Simulation summary

| compound | space group | case | functional | formation enthalpy [eV atom⁻¹] | lab value |
|---|---|---|---|---|---|
| ScNi3 | Pmc2_1 | - | r2SCAN | -0.4 | - |
| MgAlSbTe | Pca2_1 | - | r²SCAN+rVV10 | -0.6 | - |
| Ti2Bi2N | R-3m | - | r²SCAN+rVV10 | -0.9 | - |
| AgAl2PS6 | Fdd2 | - | HSE06 | -0.7 | - |
| BaLa2Hf6N9 | C2/m | - | r2SCAN | -1.8 | - |
| ErBiS3 | Pnma | - | r²SCAN+rVV10 | -1.4 | - |
| Cs2Zr9Ru12Al5Sb2 | P-4m2 | - | r2SCAN | -0.7 | - |
| La4W6O23F | Pc | - | HSE06 | -2.7 | - |
| Cu2MgSiSe4 | Pmn21 | - | r2SCAN | -0.6 | - |
| LiPt5Cu3 | P-3m1 | - | PBEsol | -0.2 | - |
| cubic BaZrO3 | Pm-3m | - | HSE06 | -3.4 | formation enthalpy -1779.4 kJ/mol |
| HfPt6Ag | R3m | - | r2SCAN | -0.6 | - |
| Ru2TaIn | Fm-3m | - | r²SCAN+rVV10 | -0.4 | - |
| V2GeSiAs2 | P-4m2 | - | revTPSS | -0.5 | - |
| Ba2Ca13Ti15Tc2O48 | P1 | - | r2SCAN | -3.3 | - |
| Na5WSbSe8 | I-4m2 | - | r²SCAN+rVV10 | -0.8 | - |
| LiCu3Rh6O12 | P-31m | - | r2SCAN | -0.9 | - |
| Zn3O2F2 | I41md | no spin | HSE06 | -1.9 | - |
| Ca4SbSe3 | Immm | - | r²SCAN+rVV10 | -1.9 | - |
| Mg4Hg2O3 | P-3m1 | - | r2SCAN | -1.9 | - |
| SiB6CP6 | R3m | - | r²SCAN+rVV10 | -0.4 | - |
| Ti3TaC4 | R-3m | - | r2SCAN | -0.9 | - |
| Ta3Zn2N2 | P6_3/mmc | - | r2SCAN | -0.6 | - |
| MgIn2Ge3O10 | Amm2 | - | r2SCAN | -1.9 | - |
| Ba7Ta6O21 | P6_3/mmc | - | r²SCAN+rVV10 | -3.3 | - |
| GdBi4CrGe6Te15 | P3 | - | r²SCAN+rVV10 | -0.3 | - |
| Au2CrAl | I4/mmm | - | r2SCAN | -0.2 | - |
| TlBi4In7S18 | Pm | - | HSE06+D3 | -0.6 | - |
| (NH4)6Tl3Mg8RuF27 | P1 | - | HSE06 | -2.0 | - |
| LiSnP | P6_3mc | - | r²SCAN+rVV10 | -0.4 | - |
| PbRh3O6 | Cmcm | - | r2SCAN | -1.0 | - |
| Tl2Se2O7 | C2/c | - | r²SCAN+rVV10 | -0.8 | - |